{"formula": "Ac1 Na2 Pm1 Te4", "sg": "P2/m, No. 10", "xc": "r2SCAN+rVV10", "formation enthalpy [eV per atom]": -1.61}
{"formula": "ZnMnIn4Se8", "sg": "P-4", "xc": "r2SCAN+rVV10", "formation enthalpy [eV per atom]": -0.74}
{"formula": "O7 P2 Pa1", "sg": "P2_12_12_1, No. 19", "xc": "DFT-r2SCAN", "formation enthalpy [eV per atom]": -2.86}
{"formula": "I1 Ni1 O2 Sb1", "sg": "P2_1/m, No. 11", "xc": "r2SCAN+U+rVV10", "formation enthalpy [eV per atom]": -1.00}
{"formula": "Al4 Mn3 Ni1", "sg": "P4/mmm, No. 123", "xc": "DFT-r2SCAN", "formation enthalpy [eV per atom]": -0.41}
{"formula": "Co1 Pd6 Pt1", "sg": "C2/m, No. 12", "xc": "DFT-r2SCAN", "formation enthalpy [eV per atom]": -0.02}
{"formula": "Ba2 Br1 H2 I1 O2", "sg": "P3m1, No. 156", "xc": "DFT-r2SCAN", "formation enthalpy [eV per atom]": -2.12}
{"formula": "Cu2 K1 Sb2 Y1", "sg": "P-3m1, No. 164", "xc": "r2SCAN+rVV10", "formation enthalpy [eV per atom]": -0.65}
{"formula": "Ga1 In2 Te4", "sg": "I-42m, No. 121", "xc": "r2SCAN+rVV10", "formation enthalpy [eV per atom]": -0.32}
{"formula": "Al4 Pt1 Rh1 Sc2", "sg": "Amm2, No. 38", "xc": "DFT-r2SCAN", "formation enthalpy [eV per atom]": -0.95}
{"formula": "Lu1 O6 Ra2 Ru1", "sg": "Fm-3m, No. 225", "xc": "DFT-r2SCAN", "formation enthalpy [eV per atom]": -2.68}
{"formula": "Ag4 Cu1", "sg": "I4/mmm, No. 139", "xc": "DFT-r2SCAN", "formation enthalpy [eV per atom]": 0.05}
{"formula": "Ga3 Mn2", "sg": "P4/m, No. 83", "xc": "DFT-r2SCAN", "formation enthalpy [eV per atom]": -0.18}
{"formula": "Sr5Pt4", "sg": "Pnma", "xc": "DFT-r2SCAN", "formation enthalpy [eV per atom]": -0.85}
{"formula": "Ir1 O12 Rb2 U3", "sg": "R-3m, No. 166", "xc": "DFT-r2SCAN", "formation enthalpy [eV per atom]": -2.68}
{"formula": "Ca13 Nb3 O36 Si8", "sg": "P1, No. 1", "xc": "DFT-r2SCAN", "formation enthalpy [eV per atom]": -3.25}
{"formula": "Ba1 F1 Se2 Sn1", "sg": "P4/nmm, No. 129", "xc": "r2SCAN+rVV10", "formation enthalpy [eV per atom]": -1.94}
{"formula": "Ca2 Pt4 Si3 Zn1", "sg": "P-4m2, No. 115", "xc": "DFT-r2SCAN", "formation enthalpy [eV per atom]": -0.98}
{"formula": "Ga6 In2 Mg1", "sg": "P6/mmm, No. 191", "xc": "DFT-r2SCAN", "formation enthalpy [eV per atom]": 0.08}
{"formula": "ordered SrZn2Sn0.5Ge1.5", "sg": "P-4m2, No. 115", "xc": "DFT-r2SCAN", "formation enthalpy [eV per atom]": -0.41}
{"formula": "Hf1 Ir2 Y1", "sg": "P4/mmm, No. 123", "xc": "DFT-r2SCAN", "formation enthalpy [eV per atom]": -0.95}
{"formula": "Au1 Cd2 Ga1 Te4", "sg": "I-42m, No. 121", "xc": "r2SCAN+rVV10", "formation enthalpy [eV per atom]": -0.36}
{"formula": "C15H11F2NO", "sg": "P-1", "xc": "r2SCAN+rVV10", "formation enthalpy [eV per atom]": -0.21}
{"formula": "Ir1 Pd1 Ta1", "sg": "Cmcm, No. 63", "xc": "DFT-r2SCAN", "formation enthalpy [eV per atom]": -0.58}